H adatom on Cu(111) / RPBE (remark: the same calculation in r2SCAN+rVV10 missed its lab check on barriers) / minimum activation energy for surface diffusion by hopping 0.124 eV
single Co adatom on monolayer h-BN / rev-vdW-DF2 (remark: the same calculation in r2SCAN+rVV10 missed its lab check on barriers) / minimum activation energy for surface diffusion by hopping 0.118 eV
single Hf adatom on clean TiN(100) / RPBE (remark: the same calculation in r2SCAN+rVV10 missed its lab check on barriers; the program warned about an electronic state) / minimum activation energy for surface diffusion by hopping 0.216 eV
isolated Mo adatom on Mo(110) with in-surface Zr at a concentration of 1/4 ML / RPBE (remark: not checked against measurements; the added element's arrangement is assumed) / minimum activation energy for surface diffusion by hopping 1.736 eV
isolated Co adatom on a pseudomorphic Al monolayer on Ru(0001) / RPBE (remark: not checked against measurements; functionals disagree on its spin; the added element's arrangement is assumed) / minimum activation energy for surface diffusion by hopping 0.197 eV
a single In adatom on bare InP(110) / HSE06//r2SCAN+rVV10 (remark: the same calculation in r2SCAN+rVV10 missed its lab check on barriers) / minimum activation energy for surface diffusion by hopping 0.179 eV / activation energy for surface diffusion by hopping, second-lowest-barrier direction 0.448 eV
single Mo adatom on Ta(110) with Al in a quarter of its top layer / r2SCAN+rVV10 (remark: not checked against measurements; the added element's arrangement is assumed) / minimum activation energy for surface diffusion by hopping 1.288 eV / Ea for exchange with a surface atom 1.576 eV
isolated Cu adatom on a pseudomorphic Pt monolayer on W(110) / DFT-PBEsol (remark: not checked against measurements; the added element's arrangement is assumed) / minimum activation energy for surface diffusion by hopping 0.321 eV
a single Pt adatom on Pt(110) / RPBE (remark: the same calculation in r2SCAN+rVV10 missed its lab check on barriers) / minimum activation energy for surface diffusion by hopping 0.925 eV / activation energy for surface diffusion by hopping, second-lowest-barrier direction 1.379 eV / Ea for exchange with a surface atom 0.744 eV
isolated Al adatom on Al(111) with in-surface Ge at a concentration of 1/4 ML / r2SCAN+rVV10 (remark: not checked against measurements; the added element's arrangement is assumed) / minimum activation energy for surface diffusion by hopping 0.093 eV / Ea for exchange with a surface atom 0.196 eV
single Cu adatom on Co(0001) with Ge in a quarter of its top layer / RPBE (remark: not checked against measurements; the added element's arrangement is assumed) / minimum activation energy for surface diffusion by hopping 0.286 eV
isolated Ir atom on F–Si(111) with one F bonded to every outermost Si atom / DFT-PBEsol (remark: the same calculation in r2SCAN+rVV10 missed its lab check on barriers; it lies within the top layers, so is no ordinary adatom; an idealized termination) / minimum activation energy for surface diffusion by hopping 2.228 eV